Simulation summary

formula, symmetry, case, method, remark, result
zircon (ZrSiO4), -, rhenium on the zirconium site (Re(Zr)), DD-RSH-CAM, -, "d_min(Re–O), q = +3 1.91 Å; Re displacement from the ideal lattice site, charge state +3 0.00 Å; d_min(Re–O), q = +2 2.01 Å; Re displacement from the ideal lattice site, charge state +2 0.00 Å; d_min(Re–O), q = +1 1.99 Å; Re displacement from the ideal lattice site, charge state +1 0.19 Å"
B-Nb2O5, C2/c, rhenium on the niobium site (Re(Nb)), DD-RSH-CAM, this charge state isn't settled, "d_min(Re–O), q = -1 1.92 Å; Re displacement from the ideal lattice site, charge state -1 0.18 Å; d_min(Re–O), q = -3 1.97 Å; Re displacement from the ideal lattice site, charge state -3 0.35 Å"
ceria (CeO2), Fm-3m, rhenium on the cerium site (Re(Ce)), hybrid DFT (HSE06), this charge state isn't settled, "d_min(Re–O), q = -1 1.93 Å; Re displacement from the ideal lattice site, charge state -1 0.20 Å"